Ir (Fm-3m), slip by 1/6[11-2] on (111), beside an intrinsic fault, as in twinning | LDA on r2SCAN geometries (remark: not checked against measurements) | γ_usf above the defect-free crystal, relaxed only along the plane normal: 997 mJ/m² | total fault energy after complete slip with respect to the perfect lattice (normal relaxation only): 376 mJ/m²
monoclinic ZrO2 (P2_1/c, No. 14), (C_O + C_O) complex, charge 0, at a 4-fold site of O and a 3-fold site of O, C1 symmetry, atom: the other of the defect's two C, with 1 C and 3 Zr as neighbours | r2SCAN | Einstein frequency along the stiffest axis (all other atoms fixed): 1010 cm-1 | second-highest vibrational wavenumber from the single-atom partial Hessian (all other atoms frozen): 718 cm-1 | Einstein wavenumber along the softest principal axis (all other atoms fixed): 372 cm-1
c-Si, (B_Si + C_i) complex, charge 0, spin 1/2, about C2v symmetry, nucleus: Si with 1 B at 2.04 Å and 3 Si at 2.34 to 2.39 Å, 2.97 Å from the atom with the most spin, mean of 2 alike | PBEsol on HSE06 geometries (remark: the isotropic part lacks core polarization) | isotropic hyperfine constant a(²⁹Si): -116 MHz | anisotropic ²⁹Si hyperfine constant b (A∥ = a + 2b): -6.51 MHz
vitreous Si4O5N2, one triplet O2 molecule, at one cell's bottleneck, in a ring of 7 Si, 2 N and 5 O atoms, centred 2.02 Å from the nearest atom of the undisturbed glass, closest contact O to N 2.32 Å | r2SCAN+rVV10 (remark: a learned potential made the glass; the search can miss sites where the gas takes an electron or reacts) | hop length d over the migration barrier: 6.9 Å | maximum net displacement of a glass atom in the jump over the barrier: 0.1 Å | diffusion barrier of that individual hop from its less stable site, with coarser settings: 1.83 eV | hopping barrier for that one jump from its deeper minimum, using coarser settings: 2.29 eV
HfO2:Ba (Pca2₁, 9.38% cation-site substitution, 4.69% of O sites vacant for charge balance), no applied stress, one SQS realization with cell contents Hf29Ba3O61 | LDA (remark: not checked against measurements; a more distorted form of the stress-free polar phase is lower) | direction-averaged optical permittivity: 5.10
pristine monoclinic HfO2(-111), etch step *Hf + *OH + HCl(g) → *Hf-Cl + H2O(g) (HCl turning OH into H2O; once the site has reacted with 1 HCl), surface area of 1.31 nm² per cell | RPBE//r2SCAN+rVV10 (remark: not checked against measurements; a barrierless path may exist; other bonds change too) | overall barrier including desorption (largest rise from any state to a later one): 0.19 eV
MgO (Fm-3m), N on O's site, in its lowest form at each charge | HSE06 (remark: not checked against measurements) | Ω_rel for q = +1 with EF at the valence-band maximum: 4.4 Å3 | defect relaxation volume in charge state +1 at EF = E_CBM: 14.8 Å3
CH2CH* dissociation to CH2* and CH* on the Si termination of ZrSi2(021) (c < a < b setting) | optB88-vdW//rev-vdW-DF2 (remark: not checked against measurements) | ΔrE for separately adsorbed species: -0.13 eV
OH-terminated amorphous SiO2 (4.1 OH nm⁻²), (cyclopentadienyl)tris(dimethylamido)hafnium adsorbed on a full inhibitor layer of butyltrihydroxysilane (bound by Si(nBu)(OH)3 + H* → SiC4H11O2* + H2O; 2.8 per nm²), A = 1.45 nm² per cell | ωB97M-V//r2SCAN+rVV10 (remark: not checked against measurements; one patch of a glass that a learned potential made; the slab has a lower form) | adsorption energy for molecular (undissociated) adsorption, negative if favourable: -1.13 eV
gaseous Cu(acac)(OH2)⁻, doublet, in loosely held pieces, anion of: (acetylacetonato)(aqua)copper | ωB97X-D3(BJ) | Hirshfeld charge on Cu: -0.24 e | Hirshfeld spin population on the Cu atom: 0.86
hydroxylated α-Al2O3(0001) surface (15.3 bridging OH nm⁻²), reaction O-H* + O-SiH2(NHtBu)* → (O)2SiH2* + tBuNH2 (later ligand exchange; following O-H* + SiH2(NHtBu)2 → O-SiH2(NHtBu)* + tBuNH2; the grafted Si is bonded to one O of the surface), A = 1.37 nm² per surface cell | RPBE//r2SCAN+rVV10 (remark: r2SCAN+rVV10 missed its lab check on barriers; a higher saddle may lie on the way) | activation barrier: 1.03 eV
gas-phase dissociation NMe2Pr → (CH3)2NCHCH2CH3 + H, parent molecule: N,N-dimethylpropylamine | B2GP-PLYP-D3(BJ)//ωB97X-D3(BJ) (remark: not checked against measurements) | BDE at 0 K: 3.80 eV
gaseous PMe2(NH2) | PBE0-D3(BJ) | P-C bond length (central atom to ligand): 1.833 Å | P-N bond length (central atom to ligand): 1.705 Å | q(P) of the central atom, IAO: 0.72 e | QTAIM charge on the central P: 1.78 e
low-density amorphous InGaZnO4 (5.53 g/cm³), Ga atom (neighbours O at 1.84, 1.85, 1.85 and 1.86 Å; nearest metal Zn at 3.11 Å; 4.58 Å from the defect) at an O vacancy (charge +1; the missing O was bonded to 2 In, 1 Ga and 1 Zn; nearest metals Ga at 1.7 Å, Zn at 2.0 Å, In at 2.5 Å, In at 2.9 Å and Ga at 3.2 Å) | LAK on r2SCAN geometries (remark: a learned potential made the glass; this form is never the stable one in HSE06) | atomic s spin population ρs in the PAW sphere: 0.005 electrons | l = 1 projected spin population in the atom's PAW augmentation sphere: 0.007 electrons | d-projected spin population within the atomic PAW sphere: 0.001 electrons
aqueous species Ag(NH3)3⁺, T-shaped, singlet | B3LYP-D4/C-PCM with 12 explicit outer waters | average Ag–NH3 bond length: 2.303 Å | number of hydrogen bonds donated to outer-sphere water molecules: 4 | number of H-bonds accepted by the solute from the outer waters: 0.00
(10-11)[1-210] symmetric tilt GB in hcp Ti | LAK + Landauer transport (remark: the same calculation in r2SCAN missed its lab check) | RA: 1.92 fΩ m² | 1 − T̄ (T̄ = mean electron transmission probability): 53.6 % | Landauer–Büttiker conductance per unit area: 0.2784 ×10¹⁵ S/m²
gadolinium and scandium co-doped monoclinic HfO2 (P21/c) on 6.25% and 6.25% of cation sites respectively, with 3.12% of O sites vacant for charge compensation, no applied stress, one SQS realization with cell contents Hf28Gd2Sc2O62 | LDA (remark: not checked against measurements) | energy relative to the polar orthorhombic Pca2_1 phase: -33.9 meV per formula unit
(2×1)-reconstructed Si0.5Ge0.5(100) with each dimer atom capped by one H, reaction Si2H6 → SiH2(SiH3)* + H* (opening one of the surface's Si-Ge bonds), A = 1.22 nm² per cell | r2SCAN+rVV10 (remark: one random arrangement of the alloy) | Si–Ge bond length of the newly formed bond in the product: 2.39 Å | H–Si bond length of the newly formed bond in the product: 1.49 Å
gas-phase DEA reaction RuH2Cl + e⁻ → RuHCl⁻ + H | PBE0-D3(BJ)//ωB97X-D3(BJ) (remark: not checked against measurements; a species has a lower, rearranged form) | thermochemical reaction threshold ΔE(0 K): 0.30 eV
SiClN(CH3)2* → SiN(CH3)2* + Cl* on Si-terminated TiSi(210) (b < c < a) | harmonic transition-state theory on RPBE//rev-vdW-DF2 | log10 kf(200 °C) in s⁻¹: 9.6 | log10 kf(300 °C) in s⁻¹: 10.1 | log10 kf(400 °C) in s⁻¹: 10.5 | log10 of the reverse rate coefficient in s⁻¹ per surface site at 300 °C, for unit coverages of the reacting species: 10.3
electron-impact ion-pair formation from gas-phase SnOI2 giving rearranged SnI2⁺ and O⁻ | CCSD(T)//ωB97X-D3(BJ) (remark: not checked against measurements) | thermochemical reaction threshold ΔE(0 K): 10.03 eV
the gas-phase reaction TaCl5(NH3) → TaCl5 + NH3 | PBE0-D3(BJ) | reactant Ta-N distance to the leaving group: 2.319 Å | overall Wiberg-Mayer bond order between the leaving ligand and the rest of the complex: 0.38 | relaxed force constant of the dissociating bond: 119 N/m | Bader fragment charge of the leaving ligand before dissociation: 0.12 e | bond snapping energy (electronic, unrelaxed fragments): 158 kJ/mol
transition state of the gas-phase oxygen transfer MoOCl4 + CO → MoCl4 + CO2, S = 0 pathway | ωB97X-D3(BJ) | length of the Mo-O bond being cleaved: 1.78 Å | MBO of the breaking Mo–O bond: 1.41 | r_C–O (forming bond): 1.64 Å | MBO(C···O) for the bond being formed: 0.46
bare Mo(110), reaction MoO2(acac)2 → C10H13MoO6* + H* (by C-H scission; MoO2(acac)2 = bis(acetylacetonato)dioxomolybdenum) at a full inhibitor layer of acetic acid (bound by AcOH → C2H3O* + O* + ½ H2; 3.9 per nm²), less one molecule per cell,, 1.54 nm² cell | rev-vdW-DF2//r2SCAN+rVV10 (remark: not checked against measurements) | energy of the transition state with respect to the separated reactants: -1.80 eV | Ea from the adsorbed state: 1.08 eV | shift of the transition-state energy by the inhibitor, inhibited less uninhibited surface, each at its best site: 4.03 eV